Simulation summary

Co4PdPt4 (space group I4/mmm) | r²SCAN | colour CIELAB (L*): 88 | colour CIELAB (a*): -1 | colour CIELAB (b*): 3 | colour CIELAB (C*): 3